Simulation summary

r2SCAN gives ordered Ba<sub>0.75</sub>Ca<sub>0.25</sub>F<sub>2</sub> (space group I4/mmm, #139) a hull distance of 38 meV per atom, an atomization energy per atom of 5.43 eV per atom and a calculated density of 4.62 g/cm3.
HSE06 gives Fr<sub>2</sub>NiCl<sub>4</sub> (space group I4/mmm, #139) a calculated E<sub>g</sub> of 4.06 eV.
r2SCAN predicts that BaYZn<sub>3</sub>GaO<sub>7</sub> (space group P6<sub>3</sub>mc, #186) has a shear modulus G of 45.4 GPa, an elastic modulus of 122 GPa, a Poisson's ratio σ of 0.34, a calculated density of 5.60 g/cm3, a K of 128 GPa and an A^U of 0.07.
r2SCAN+rVV10 predicts that Y<sub>3</sub>SnTe<sub>2</sub> (space group C2/c, #15) has a ρλ product along the least favorable axis of 30.0 ×10⁻¹⁶ Ω m².
r2SCAN+rVV10 predicts that Bi<sub>2</sub>Te<sub>3</sub> (space group R3m, #160) has an average Bader volume per Bi atom of 27.1 Å^3 and an average Bader volume per Te atom of 41.0 Å^3.
r2SCAN gives FeZnSb<sub>2</sub> (space group P-3m1, #164) a bulk modulus B of 66 GPa.
r2SCAN predicts that Pd<sub>3</sub>AuZn<sub>6</sub> (space group P2<sub>1</sub>/m, #11) has a g(E<sub>F</sub>) of 0.30 per eV per atom.
r2SCAN gives Pa<sub>2</sub>H<sub>5</sub> (space group Ibam, #72) a mean Bader effective charge Q<sub>B</sub> of Pa of 1.64 e and a mean Bader effective charge Q<sub>B</sub> of H of -0.66 e.
r2SCAN shifted to the HSE06 gap gives Ca<sub>5</sub>AgO<sub>6</sub> (space group C2/m, #12) a long-wavelength index of refraction of 2.10, an electronic contribution to the dielectric constant of 4.42, an optical constant n at 589 nm of 2.19, a birefringence Δn at long wavelengths of 0.343, a birefringence value (Δn) at λ = 589 nm of 0.514 and a direct absorption edge (α = 1 μm⁻¹) of 1.69 eV.
r2SCAN gives IrPd<sub>2</sub>Al<sub>3</sub> (space group P4/mmm, #123) a N(E<sub>F</sub>) with SOC of 0.24 per eV per atom.
r2SCAN gives BaCu<sub>2</sub>(PO<sub>4</sub>)<sub>2</sub>·H<sub>2</sub>O (space group P2<sub>1</sub>2<sub>1</sub>2<sub>1</sub>, #19) a b-axis hole effective mass of 23 m_0.
r2SCAN gives CoRhSi (space group Cmcm, #63) a 3d-projected local density of states at the Fermi level per eV per cobalt atom of 0.68, a 4d-projected local density of states at the Fermi level per eV per rhodium atom of 0.61 and a 3p-projected local density of states at the Fermi level per eV per silicon atom of 0.19.
r2SCAN gives MgAgSb (space group F-43m) a bulk modulus B of 54 GPa.
r2SCAN predicts that Mg<sub>2</sub>Al<sub>3</sub>Si<sub>2</sub> (space group C2/m, #12) has a cell volume per atom of 17.6 Å³ per atom.
r2SCAN predicts that Co<sub>7</sub>Ga (space group Fm-3m, #225) has a cell volume per atom of 11.2 Å³ per atom.
HSE06 gives RbCu2Br2Cl (space group Cmcm) a calculated smallest valence-to-conduction band separation at the same k-point of 3.48 eV and a calculated band gap including spin-orbit coupling of 3.47 eV.
r2SCAN+rVV10 gives CmSI (space group R-3m, #166) an electron effective mass for density of states calculations of 9.1 m_0, an effective density of states for electrons at T = 300 K of 6.9e+20 cm⁻³, an E(next same-spin CB) − E(lowest CB) of 0.00 eV, a hole effective mass m<sub>p</sub>* of 1.0 m_0, a m<sub>h</sub>* (DOS) of 1.1 m_0 and a valence band effective density of states N<sub>v</sub> at 300 K of 2.8e+19 cm⁻³.
r2SCAN+rVV10 predicts that beta-PtI<sub>2</sub> has a valence-band hole effective mass at an angle of 15° to c of 1.4 m_0, a hole effective mass at 15° from the normal to the bc plane of 2.0 m_0 and a b-axis hole effective mass of 4.8 m_0.
HSE06 predicts that Li<sub>4</sub>MnVW<sub>2</sub>O<sub>12</sub> (space group P1, #1) has a calculated E<sub>g</sub> of 2.33 eV.
r2SCAN + spin-orbit coupling gives Rb2K3NaCl6 (space group C2/m) a hole-band spin splitting of 0.00 meV, a k-linear spin-splitting coefficient of the valence band of 0.00 eV Å, an energy separation of the spin-split conduction bands of 0.00 meV and a CB spin-splitting coefficient α of 0.00 eV Å.
r2SCAN gives NdRh3Si2 (space group P6/mmm) a 5d-projected local density of states at the Fermi level per eV per neodymium atom of 0.24, a 4d-projected local density of states at the Fermi level per eV per rhodium atom of 0.20 and a 3p-projected local density of states at the Fermi level per eV per silicon atom of 0.20.
r2SCAN predicts that SrThF<sub>6</sub> (space group Fm-3m, #225) has a mean Bader effective charge Q<sub>B</sub> of Sr of 1.76 e, a mean Bader effective charge Q<sub>B</sub> of Th of 3.02 e and a mean Bader effective charge Q<sub>B</sub> of F of -0.80 e.
r2SCAN gives La<sub>2</sub>Cu<sub>2</sub>SnGe (space group P-6m2, #187) a bare conduction-electron plasma energy E<sub>p</sub> of 2.02 eV, a minimum Drude plasma frequency over polarization directions of 0.82 eV, a ħω of the lowest plasmon of 13.05 eV, a solar absorptivity of the opaque material of 51 %, a daylight transmittance of a 10 nm film of 34 % and a hyperbolic bandwidth of 0.00 eV.
r2SCAN+rVV10 predicts that KNaCa<sub>2</sub>Cl<sub>6</sub> (space group R3, #146) has a zz component of the K electric-field-gradient tensor in its principal axis system of 1.40 ×10²¹ V/m², an asymmetry parameter η of the K EFG tensor of 0.00, a magnitude of the K quadrupole coupling constant of 2.05 MHz, a position of the highest-frequency peak in the potassium NQR spectrum of 1.02 MHz, a zz component of the Na electric-field-gradient tensor in its principal axis system of 0.21 ×10²¹ V/m² and an asymmetry parameter η of the Na EFG tensor of 0.00.